Calculated properties

- LiHf3Re2 in P-3m1: PBEsol ρ_calc 14.85 g cm⁻³, formation energy ΔE_cp relative to the most competing phases 22 meV per atom, Fermi-level density of states 0.62 per eV per atom
- MoTe2(001) (P21/m) on Ba2ZnN2(101) (I4/mmm): r2SCAN+rVV10 (remark: this method failed a lab check: work of separation) interface separation energy 0.562 J m⁻²
- MgZr3N in Cmcm: r2SCAN ρ_calc 5.54 g cm⁻³, formation energy ΔE_cp relative to the most competing phases 33 meV per atom, energy of cohesion 5.52 eV atom⁻¹, Fermi-level density of states 0.47 per eV per atom
- Nb21S8(100) (I4/m) on NdSb(100) (Fm-3m): r2SCAN+rVV10 interface separation energy 1.89 J m⁻², shortest nearest-neighbor distance across the interface 2.74 angstrom, Φ(Nb21S8) − Φ(NdSb) 0.0427 eV
- TiSb2(110) (I4/mcm)/BeTe(110) (F-43m) contact: r2SCAN+rVV10 with HSE06 band edges (remark: this method failed a lab check: a barrier's change between two metals on one substrate) electron Schottky barrier 1.38 eV, hole Schottky barrier 1.01 eV
- MgCO3(10-14) (R-3c)/CuBS2(110) (I-42d) heterojunction: r2SCAN+rVV10 with HSE06 band edges valence band lineup (MgCO3 measured from CuBS2) -3.40 eV, conduction band lineup (MgCO3 measured from CuBS2) 1.02 eV
- Cmcm Zr3AlN(010) on P213 RuSi(110): r2SCAN+rVV10 (remark: this method failed a lab check: work of separation) interface separation energy 4.42 J m⁻²
- NaMgF3(001) (Pnma) on GdScO3(100) (Pnma): r2SCAN+rVV10 interface separation energy 2.24 J m⁻², shortest nearest-neighbor distance across the interface 1.97 angstrom, dipole-induced potential shift at the interface -0.563 eV
- Ta2N(10-10) (P-31m)/ZnS(110) (F-43m) contact: r2SCAN+rVV10 with HSE06 band edges (remark: this method failed a lab check: a barrier's change between two metals on one substrate) electron Schottky barrier 0.970 eV, hole Schottky barrier 2.43 eV
- I4/mmm NbGa3(001) on Fm-3m SrS(100): r2SCAN+rVV10 with HSE06 band edges (remark: this method failed a lab check: a barrier's change between two metals on one substrate) electron Schottky barrier 1.05 eV, hole Schottky barrier 2.36 eV
- MgV3O4 in I4/mmm: r2SCAN elastic shear modulus 100 GPa, Young's modulus (Y) 256 GPa
- Ti(10-10) (P63/mmc) on Ca3PN(110) (Pm-3m): r2SCAN+rVV10 shortest nearest-neighbor distance across the interface 1.87 angstrom, dipole-induced potential shift at the interface 3.23 eV
- NaF(100) (Fm-3m) on Te(10-10) (P3121): r2SCAN+rVV10 interface separation energy 0.188 J m⁻², shortest nearest-neighbor distance across the interface 3.23 angstrom, dipole-induced potential shift at the interface -0.268 eV
- TiSi2(010) (Cmcm) on InAs(110) (F-43m): r2SCAN+rVV10 (remark: this method failed a lab check: work of separation) interface separation energy 1.56 J m⁻²
- film of V(110) on TiO2(110) (brookite type): r2SCAN+rVV10 vertical distance across the interface 1.09 angstrom
- Sr2ZnN2(001) (I4/mmm) on Na3AgO2(001) (Ibam): r2SCAN+rVV10 interface separation energy 1.14 J m⁻², shortest nearest-neighbor distance across the interface 2.24 angstrom, dipole-induced potential shift at the interface 1.46 eV
- HoPtAl2 in Cmcm: r2SCAN elastic shear modulus 63 GPa, Young's modulus (Y) 158 GPa
- TiO2(110) (P42/mnm)/CdS(110) (F-43m) heterojunction: r2SCAN+rVV10 with HSE06 band edges valence band lineup (TiO2 measured from CdS) -1.98 eV, conduction band lineup (TiO2 measured from CdS) -0.717 eV
- Th4SnO6 in I4/mmm, partner: Au(111): r2SCAN r2SCAN work of adhesion to Au(111) 1.49 J m⁻²
- TiO2(101) (I41/amd)/ZrSe2(0001) (P-3m1) heterojunction: r2SCAN+rVV10 with HSE06 band edges valence band lineup (TiO2 measured from ZrSe2) -2.45 eV, conduction band lineup (TiO2 measured from ZrSe2) 0.300 eV
- ZnTe(110) (F-43m)/CsPbCl3(100) (Pm-3m) heterojunction: r2SCAN+rVV10 with HSE06 band edges valence band lineup (ZnTe measured from CsPbCl3) 0.522 eV, conduction band lineup (ZnTe measured from CsPbCl3) 1.00 eV
- R-3m CdCl2(0001) on P63/mmc MoSe2(0001): r2SCAN+rVV10 with HSE06 band edges valence band lineup (CdCl2 measured from MoSe2) -3.43 eV, conduction band lineup (CdCl2 measured from MoSe2) 0.0317 eV
- Fm-3m CdF2(111) on I41/amd HfSiO4(100): r2SCAN+rVV10 interface separation energy 1.43 J m⁻², shortest nearest-neighbor distance across the interface 2.04 angstrom, dipole-induced potential shift at the interface -0.374 eV
- Fe(110) (Im-3m)/AlN(10-10) (P63mc) contact: r2SCAN+rVV10 with HSE06 band edges (remark: this method failed a lab check: a barrier's change between two metals on one substrate) electron Schottky barrier 2.75 eV, hole Schottky barrier 2.90 eV
- Mg2SiO4(100) (Pnma) on PtS(110) (P42/mmc): r2SCAN+rVV10 interface separation energy 1.41 J m⁻², shortest nearest-neighbor distance across the interface 2.21 angstrom, dipole-induced potential shift at the interface -2.41 eV
- monolayer PtTe2 on graphite: r2SCAN+rVV10 with HSE06 band edges (remark: this method failed a lab check: a barrier's change between two contacts, against spectra) electron Schottky barrier 0.528 eV, hole Schottky barrier 0.123 eV
- Ba3TiO4(O2) in R3c: r2SCAN ρ_calc 5.33 g cm⁻³, formation energy ΔE_cp relative to the most competing phases 69 meV per atom, energy of cohesion 5.64 eV atom⁻¹
- Hf18Mo8B3 in C2/m: r2SCAN formation energy from the elements -0.20 eV atom⁻¹
- I4/mmm In(101) on P-3m1 SrMg2As2(0001): r2SCAN+rVV10 with HSE06 band edges (remark: this method failed a lab check: a barrier's change between two metals on one substrate) electron Schottky barrier 0.953 eV, hole Schottky barrier 0.905 eV
- YSi/BeTe(001) stack: r2SCAN interface energy per unit area -0.103 J m⁻²
- vertical TeO2/GaS heterostructure of monolayers: r2SCAN+rVV10 with HSE06 band edges (remark: this method failed a lab check: barrier for holes) valence band lineup (GaS measured from TeO2) -0.220 eV
- ZnO/Cd0.0625Zn0.9375O on a (0001) ZnO substrate: HSE06 + SOC conduction band lineup (Cd0.0625Zn0.9375O measured from ZnO) -0.147 eV, calculated energy gap of ZnO 2.47 eV, calculated energy gap of Cd0.0625Zn0.9375O 2.29 eV